{"compound": "MgS0.1875Se0.8125/Hg0.5625Zn0.4375S0.8125Te0.1875 interface on a (001) InP substrate", "method": "HSE06 + spin-orbit coupling", "electron barrier from MgS0.1875Se0.8125 into Hg0.5625Zn0.4375S0.8125Te0.1875 [eV]": -1.58, "hole barrier from MgS0.1875Se0.8125 into Hg0.5625Zn0.4375S0.8125Te0.1875 [eV]": -1.08, "calculated band gap E_g of MgS0.1875Se0.8125 [eV]": 3.61, "calculated band gap E_g of Hg0.5625Zn0.4375S0.8125Te0.1875 [eV]": 0.953}
{"compound": "Hg0.5Mg0.5S/Hg0.375Cd0.625S on GaAs(001)", "method": "HSE06 + spin-orbit coupling", "electron barrier from Hg0.5Mg0.5S into Hg0.375Cd0.625S [eV]": -0.424, "hole barrier from Hg0.5Mg0.5S into Hg0.375Cd0.625S [eV]": -0.291, "calculated band gap E_g of Hg0.5Mg0.5S [eV]": 2.01, "calculated band gap E_g of Hg0.375Cd0.625S [eV]": 1.29}
{"compound": "In0.25Ga0.75As/Al0.5Ga0.5As0.75Sb0.25 on GaAs(001)", "method": "HSE06 + spin-orbit coupling", "electron barrier from In0.25Ga0.75As into Al0.5Ga0.5As0.75Sb0.25 [eV]": 0.544, "hole barrier from In0.25Ga0.75As into Al0.5Ga0.5As0.75Sb0.25 [eV]": -0.0495, "calculated band gap E_g of In0.25Ga0.75As [eV]": 0.950, "calculated band gap E_g of Al0.5Ga0.5As0.75Sb0.25 [eV]": 1.44}
{"compound": "In0.625Al0.375As/AlAs0.8125Sb0.1875 interface on a (001) In0.3125Al0.6875As substrate", "method": "HSE06 + spin-orbit coupling", "electron barrier from In0.625Al0.375As into AlAs0.8125Sb0.1875 [eV]": 0.293, "hole barrier from In0.625Al0.375As into AlAs0.8125Sb0.1875 [eV]": 0.135, "calculated band gap E_g of In0.625Al0.375As [eV]": 1.17, "calculated band gap E_g of AlAs0.8125Sb0.1875 [eV]": 1.60}
{"compound": "β-Al0.25In0.25Ga1.5O3/β-Al0.5In0.25Ga1.25O3 interface on a (−201) β-Ga2O3 substrate", "method": "a dielectric-dependent hybrid + spin-orbit coupling", "electron barrier from β-Al0.25In0.25Ga1.5O3 into β-Al0.5In0.25Ga1.25O3 [eV]": 0.161, "calculated band gap E_g of β-Al0.25In0.25Ga1.5O3 [eV]": 5.05, "calculated band gap E_g of β-Al0.5In0.25Ga1.25O3 [eV]": 5.18}
{"compound": "In0.25Ga0.75Sb/Al0.375Ga0.625Sb interface on a (001) GaSb substrate", "method": "HSE06 + spin-orbit coupling", "electron barrier from In0.25Ga0.75Sb into Al0.375Ga0.625Sb [eV]": 0.415, "hole barrier from In0.25Ga0.75Sb into Al0.375Ga0.625Sb [eV]": 0.243, "calculated band gap E_g of In0.25Ga0.75Sb [eV]": 0.400, "calculated band gap E_g of Al0.375Ga0.625Sb [eV]": 1.06}
{"compound": "Si0.5625Ge0.4375/Si0.5Ge0.5 interface on a (001) Si substrate", "method": "HSE06 + spin-orbit coupling", "electron barrier from Si0.5625Ge0.4375 into Si0.5Ge0.5 [eV]": 0.0301, "hole barrier from Si0.5625Ge0.4375 into Si0.5Ge0.5 [eV]": -0.0658, "calculated band gap E_g of Si0.5625Ge0.4375 [eV]": 0.816, "calculated band gap E_g of Si0.5Ge0.5 [eV]": 0.781}
{"compound": "InAs0.375P0.625/Hg0.5Cd0.5Se on GaSb(110)", "method": "HSE06 + spin-orbit coupling", "remark": "this method failed a lab check: barrier for electrons", "electron barrier from InAs0.375P0.625 into Hg0.5Cd0.5Se [eV]": -0.307}
{"compound": "LaAl0.75Y0.25O3/Sr0.5Pb0.5Sn0.75Ge0.25O3 on SrTiO3(001)", "method": "a dielectric-dependent hybrid + spin-orbit coupling", "remark": "this method failed a lab check: barrier for electrons", "electron barrier from LaAl0.75Y0.25O3 into Sr0.5Pb0.5Sn0.75Ge0.25O3 [eV]": -2.92}
{"compound": "Zn0.8125Mg0.1875Se/CdS0.4375Se0.5625 on InP(001)", "method": "HSE06 + spin-orbit coupling", "electron barrier from Zn0.8125Mg0.1875Se into CdS0.4375Se0.5625 [eV]": -0.768, "hole barrier from Zn0.8125Mg0.1875Se into CdS0.4375Se0.5625 [eV]": 0.104, "calculated band gap E_g of Zn0.8125Mg0.1875Se [eV]": 2.27, "calculated band gap E_g of CdS0.4375Se0.5625 [eV]": 1.60}
{"compound": "AlSb/GaSb on InAs(001)", "method": "HSE06 + spin-orbit coupling", "electron barrier from AlSb into GaSb [eV]": -0.363, "hole barrier from AlSb into GaSb [eV]": -0.446, "calculated band gap E_g of AlSb [eV]": 1.42, "calculated band gap E_g of GaSb [eV]": 0.610, "observed": "the interface of GaSb with AlSb: conduction band offset 0.5 eV (AlSb's edge is the higher, superlattice), valence band offset 0.4 eV (in size)"}
{"compound": "In0.375Al0.5Ga0.125As0.5625P0.4375/Al0.25Ga0.75As0.375P0.625 interface on a (001) GaAs substrate", "method": "HSE06 + spin-orbit coupling", "electron barrier from In0.375Al0.5Ga0.125As0.5625P0.4375 into Al0.25Ga0.75As0.375P0.625 [eV]": -0.0800, "hole barrier from In0.375Al0.5Ga0.125As0.5625P0.4375 into Al0.25Ga0.75As0.375P0.625 [eV]": -0.0878, "calculated band gap E_g of In0.375Al0.5Ga0.125As0.5625P0.4375 [eV]": 1.94, "calculated band gap E_g of Al0.25Ga0.75As0.375P0.625 [eV]": 1.78}
{"compound": "Al0.1875Ga0.8125As0.1875P0.8125/GaAs0.75P0.25 interface on a (110) AlP substrate", "method": "HSE06 + spin-orbit coupling", "electron barrier from Al0.1875Ga0.8125As0.1875P0.8125 into GaAs0.75P0.25 [eV]": -0.0520, "hole barrier from Al0.1875Ga0.8125As0.1875P0.8125 into GaAs0.75P0.25 [eV]": -0.549, "calculated band gap E_g of Al0.1875Ga0.8125As0.1875P0.8125 [eV]": 2.10, "calculated band gap E_g of GaAs0.75P0.25 [eV]": 1.50}
{"compound": "Al0.625Ga0.375P/In0.4375Ga0.5625As0.25P0.75 interface on a (001) GaAs0.5P0.5 substrate", "method": "HSE06 + spin-orbit coupling", "electron barrier from Al0.625Ga0.375P into In0.4375Ga0.5625As0.25P0.75 [eV]": 0.207, "hole barrier from Al0.625Ga0.375P into In0.4375Ga0.5625As0.25P0.75 [eV]": -0.561, "calculated band gap E_g of Al0.625Ga0.375P [eV]": 2.06, "calculated band gap E_g of In0.4375Ga0.5625As0.25P0.75 [eV]": 1.70}
{"compound": "Al0.375Ga0.625As0.8125P0.1875/Al0.1875Ga0.8125As interface on a (001) GaAs substrate", "method": "HSE06 + spin-orbit coupling", "electron barrier from Al0.375Ga0.625As0.8125P0.1875 into Al0.1875Ga0.8125As [eV]": -0.185, "hole barrier from Al0.375Ga0.625As0.8125P0.1875 into Al0.1875Ga0.8125As [eV]": -0.165, "calculated band gap E_g of Al0.375Ga0.625As0.8125P0.1875 [eV]": 1.88, "calculated band gap E_g of Al0.1875Ga0.8125As [eV]": 1.53}
{"compound": "GaAs/In0.5Al0.5As0.5625P0.4375 interface on a (001) In0.5Al0.5As0.5625P0.4375 substrate", "method": "HSE06 + spin-orbit coupling", "electron barrier from GaAs into In0.5Al0.5As0.5625P0.4375 [eV]": 0.421, "hole barrier from GaAs into In0.5Al0.5As0.5625P0.4375 [eV]": 0.530, "calculated band gap E_g of GaAs [eV]": 0.951, "calculated band gap E_g of In0.5Al0.5As0.5625P0.4375 [eV]": 1.90}
{"compound": "β-Al0.25In0.25Ga1.5O3/β-AlIn0.25Ga0.75O3 on β-Ga2O3(010)", "method": "a dielectric-dependent hybrid + spin-orbit coupling", "electron barrier from β-Al0.25In0.25Ga1.5O3 into β-AlIn0.25Ga0.75O3 [eV]": 0.622, "calculated band gap E_g of β-Al0.25In0.25Ga1.5O3 [eV]": 5.02, "calculated band gap E_g of β-AlIn0.25Ga0.75O3 [eV]": 5.73}
{"compound": "Si0.3125Ge0.5625Sn0.125/Si0.90625Ge0.09375 on Ge(110)", "method": "HSE06 + spin-orbit coupling", "electron barrier from Si0.3125Ge0.5625Sn0.125 into Si0.90625Ge0.09375 [eV]": -0.345, "hole barrier from Si0.3125Ge0.5625Sn0.125 into Si0.90625Ge0.09375 [eV]": 0.437, "calculated band gap E_g of Si0.3125Ge0.5625Sn0.125 [eV]": 0.719, "calculated band gap E_g of Si0.90625Ge0.09375 [eV]": 0.811}
{"compound": "In0.125Ga0.875As/In0.0625Al0.25Ga0.6875P interface on a (001) GaAs substrate", "method": "HSE06 + spin-orbit coupling", "electron barrier from In0.125Ga0.875As into In0.0625Al0.25Ga0.6875P [eV]": 0.172, "hole barrier from In0.125Ga0.875As into In0.0625Al0.25Ga0.6875P [eV]": 0.509, "calculated band gap E_g of In0.125Ga0.875As [eV]": 1.09, "calculated band gap E_g of In0.0625Al0.25Ga0.6875P [eV]": 1.77}
{"compound": "MgTe/InAs0.3125Sb0.6875 interface on a (110) CdS0.1875Te0.8125 substrate", "method": "HSE06 + spin-orbit coupling", "remark": "a layer has next to no gap; this method failed a lab check: barrier for electrons", "electron barrier from MgTe into InAs0.3125Sb0.6875 [eV]": -1.72}
{"compound": "Al0.375Ga0.625As/Al0.25Ga0.75As0.375P0.625 interface on a (001) GaAs substrate", "method": "HSE06 + spin-orbit coupling", "electron barrier from Al0.375Ga0.625As into Al0.25Ga0.75As0.375P0.625 [eV]": -0.139, "hole barrier from Al0.375Ga0.625As into Al0.25Ga0.75As0.375P0.625 [eV]": 0.103, "calculated band gap E_g of Al0.375Ga0.625As [eV]": 1.81, "calculated band gap E_g of Al0.25Ga0.75As0.375P0.625 [eV]": 1.78}
{"compound": "Zn0.1875Mg0.8125Se0.9375Te0.0625/Zn0.5Cd0.5Se interface on a (001) InP substrate", "method": "HSE06 + spin-orbit coupling", "electron barrier from Zn0.1875Mg0.8125Se0.9375Te0.0625 into Zn0.5Cd0.5Se [eV]": -0.795, "hole barrier from Zn0.1875Mg0.8125Se0.9375Te0.0625 into Zn0.5Cd0.5Se [eV]": -0.412, "calculated band gap E_g of Zn0.1875Mg0.8125Se0.9375Te0.0625 [eV]": 2.96, "calculated band gap E_g of Zn0.5Cd0.5Se [eV]": 1.75}
{"compound": "β-Al0.75Ga1.25O3/β-Al1.5Ga0.5O3 interface on a (−201) β-Al1.5Ga0.5O3 substrate", "method": "a dielectric-dependent hybrid + spin-orbit coupling", "electron barrier from β-Al0.75Ga1.25O3 into β-Al1.5Ga0.5O3 [eV]": 0.693, "calculated band gap E_g of β-Al0.75Ga1.25O3 [eV]": 6.10, "calculated band gap E_g of β-Al1.5Ga0.5O3 [eV]": 7.04}
{"compound": "GaAs/GaP interface on a (001) GaAs0.75P0.25 substrate", "method": "HSE06 + spin-orbit coupling", "electron barrier from GaAs into GaP [eV]": 0.00223, "hole barrier from GaAs into GaP [eV]": 0.392, "calculated band gap E_g of GaAs [eV]": 1.36, "calculated band gap E_g of GaP [eV]": 1.76}
{"compound": "Si0.21875Ge0.78125/Ge on Si0.25Ge0.75(001)", "method": "HSE06 + spin-orbit coupling", "electron barrier from Si0.21875Ge0.78125 into Ge [eV]": -0.00789, "hole barrier from Si0.21875Ge0.78125 into Ge [eV]": -0.226, "calculated band gap E_g of Si0.21875Ge0.78125 [eV]": 0.938, "calculated band gap E_g of Ge [eV]": 0.704}
{"compound": "In0.1875Al0.625Ga0.1875P/GaAs0.3125P0.6875 interface on a (001) GaAs substrate", "method": "HSE06 + spin-orbit coupling", "electron barrier from In0.1875Al0.625Ga0.1875P into GaAs0.3125P0.6875 [eV]": 0.215, "hole barrier from In0.1875Al0.625Ga0.1875P into GaAs0.3125P0.6875 [eV]": -0.559, "calculated band gap E_g of In0.1875Al0.625Ga0.1875P [eV]": 2.00, "calculated band gap E_g of GaAs0.3125P0.6875 [eV]": 1.66}
{"compound": "Zn0.125Cd0.875Te/Hg0.5Zn0.3125Mg0.1875Te interface on a (001) Zn0.25Cd0.75Te substrate", "method": "HSE06 + spin-orbit coupling", "electron barrier from Zn0.125Cd0.875Te into Hg0.5Zn0.3125Mg0.1875Te [eV]": -0.367, "hole barrier from Zn0.125Cd0.875Te into Hg0.5Zn0.3125Mg0.1875Te [eV]": -0.115, "calculated band gap E_g of Zn0.125Cd0.875Te [eV]": 1.30, "calculated band gap E_g of Hg0.5Zn0.3125Mg0.1875Te [eV]": 0.821}
{"compound": "CaHfO3/Ba0.5Ca0.5Sn0.75Ti0.25O3 interface on a (001) SrTiO3 substrate", "method": "a dielectric-dependent hybrid + spin-orbit coupling", "remark": "this method failed a lab check: barrier for electrons", "electron barrier from CaHfO3 into Ba0.5Ca0.5Sn0.75Ti0.25O3 [eV]": -1.67}
{"compound": "In0.5Ga0.5As0.8125P0.1875/In0.5Al0.25Ga0.25As0.3125P0.6875 on InP(001)", "method": "HSE06 + spin-orbit coupling", "electron barrier from In0.5Ga0.5As0.8125P0.1875 into In0.5Al0.25Ga0.25As0.3125P0.6875 [eV]": 0.451, "hole barrier from In0.5Ga0.5As0.8125P0.1875 into In0.5Al0.25Ga0.25As0.3125P0.6875 [eV]": 0.246, "calculated band gap E_g of In0.5Ga0.5As0.8125P0.1875 [eV]": 0.789, "calculated band gap E_g of In0.5Al0.25Ga0.25As0.3125P0.6875 [eV]": 1.49}
{"compound": "GaAs/Al0.3125Ga0.6875As0.6875P0.3125 on GaAs(001)", "method": "HSE06 + spin-orbit coupling", "electron barrier from GaAs into Al0.3125Ga0.6875As0.6875P0.3125 [eV]": 0.295, "hole barrier from GaAs into Al0.3125Ga0.6875As0.6875P0.3125 [eV]": 0.272, "calculated band gap E_g of GaAs [eV]": 1.30, "calculated band gap E_g of Al0.3125Ga0.6875As0.6875P0.3125 [eV]": 1.87}
{"compound": "Al0.875Ga0.125Sb/In0.125Al0.875As0.0625Sb0.9375 interface on a (001) GaSb substrate", "method": "HSE06 + spin-orbit coupling", "electron barrier from Al0.875Ga0.125Sb into In0.125Al0.875As0.0625Sb0.9375 [eV]": 0.00841, "hole barrier from Al0.875Ga0.125Sb into In0.125Al0.875As0.0625Sb0.9375 [eV]": -0.00617, "calculated band gap E_g of Al0.875Ga0.125Sb [eV]": 1.39, "calculated band gap E_g of In0.125Al0.875As0.0625Sb0.9375 [eV]": 1.40}
{"compound": "Sr0.5Ca0.5TiO3/KTa0.5Sb0.5O3 interface on a (001) KTa0.5Sb0.5O3 substrate", "method": "a dielectric-dependent hybrid + spin-orbit coupling", "remark": "this method failed a lab check: barrier for electrons", "electron barrier from Sr0.5Ca0.5TiO3 into KTa0.5Sb0.5O3 [eV]": 0.682}